Co2Si-type Pd2Sn, (101) face, outermost layer Pd, subsurface Sn and 2 Pd by r²SCAN => surface energy per unit area 1.21 J/m²
RbZn4(BO3)3 (P2/c), (001) surface, ending in half a plane of RbBO over O by r²SCAN => surface energy per unit area 0.95 J/m²
D019 Fe3Ga, (10-11) face, outermost layer 2 Fe, subsurface FeGa by r²SCAN => surface energy per unit area 2.09 J/m²
IrGe2 (C2/m), (20-1) surface, ending in Ge over Ge and Ir by r²SCAN => surface energy per unit area 1.02 J/m²
LuNi2Si2 (#139), (101) face, outermost layer a half-occupied layer of Lu, subsurface Ni by r²SCAN => surface energy per unit area 2.01 J/m²
CuCo2S4 (#227), (100) face, outermost layer a half-occupied layer of Cu, subsurface 2 S by r²SCAN => surface energy per unit area 0.88 J/m²
LuTa3O9 (P21/m), (10-1) surface, ending in Lu over 2 O by r²SCAN => surface energy per unit area 1.22 J/m²
Ca10Si6F (#121), (101) face, outermost layer a half-occupied layer of SiF, subsurface Ca by r²SCAN => surface energy per unit area 1.01 J/m²
CaCrP2O7 (P-1), (100) surface, ending in O over O, O and Ca by r2SCAN+U => surface energy per unit area 0.63 J/m²
Sr3Sc2O5Te (P4/mmm), (102) surface, ending in half a plane of Sr over O by r²SCAN => surface energy per unit area 0.84 J/m²
Tl3PS4 (#62), (011) face, outermost layer S, subsurface Tl by r2SCAN+rVV10 => surface energy per unit area 0.27 J/m²
Bi12SnO20 (#197), (110) face, outermost layer a half-occupied layer of Bi, subsurface 3 O by r²SCAN => surface energy per unit area 0.56 J/m²
LiBH4·H2O (#14), (001) face, outermost layer O, subsurface H by r2SCAN+rVV10 => surface energy per unit area 0.21 J/m²
InWO4 (#65), (111) face, outermost layer O, subsurface O and InW by r2SCAN+U => surface energy per unit area 1.27 J/m²
TlCuHfS3 (#63), (010) face, outermost layer Tl, subsurface 2 S by r²SCAN => surface energy per unit area 0.24 J/m²
PrCrB4 (Pbam), (010) surface, ending in 2 B over Pr by r²SCAN => surface energy per unit area 2.39 J/m²
ErCuSn (#194), (21-30) face, outermost layer Cu (out of CuSn), subsurface Sn (out of CuSn) and 2 Er by r²SCAN => surface energy per unit area 1.48 J/m²
CaSnTeO6 (#163), (10-12) face, outermost layer 2 O, subsurface O by r²SCAN => surface energy per unit area 1.08 J/m²
Yb2O2Se (#164), (01-11) face, outermost layer O, subsurface Yb by r²SCAN => surface energy per unit area 0.73 J/m²
La2NiGa12 (P4/nbm), (001) surface, ending in 2 Ga over Ga by r²SCAN => surface energy per unit area 0.98 J/m²
In2Cr3F8 (P-1), (001) surface, ending in In over F by r2SCAN+U+rVV10 => surface energy per unit area 0.13 J/m²
anti-K2NiF4-type Sr4P2O, (101) face, outermost layer a half-occupied layer of SrO, subsurface Sr by r2SCAN+rVV10 => surface energy per unit area 0.76 J/m²
FeGaAl (#47), (001) face, outermost layer a half-occupied layer of Al, subsurface FeGa by r²SCAN => surface energy per unit area 1.53 J/m²
ScRu2Al (#123), (111) face, outermost layer ScRu2Al, subsurface ScRu2Al by r²SCAN => surface energy per unit area 2.12 J/m²
CuGe2As3 (#44), (010) face, outermost layer GeAs, subsurface CuAs by r²SCAN => surface energy per unit area 0.75 J/m²
La5Si3N9 (Cmce), (001) surface, ending in half a plane of La2N4 over Si by r²SCAN => surface energy per unit area 1.62 J/m²
CrVO4-III, (112) face, outermost layer 2 O, subsurface O by r2SCAN+U => surface energy per unit area 1.04 J/m²
MnCuAs (#62), (001) face, outermost layer Mn, subsurface As by r²SCAN => surface energy per unit area 0.96 J/m²
AgRuO4 (#88), (103) face, outermost layer AgO, subsurface O by r²SCAN => surface energy per unit area 0.42 J/m²
Sm2SCl4 (C2/c), (100) surface, ending in Cl over Sm by r²SCAN => surface energy per unit area 0.19 J/m²
alpha-KYW2O8, (22-1) face, outermost layer O, subsurface KWO by r²SCAN => surface energy per unit area 0.72 J/m²
LiTbO2 (#62), (011) face, outermost layer O, subsurface Li by r²SCAN => surface energy per unit area 1.05 J/m²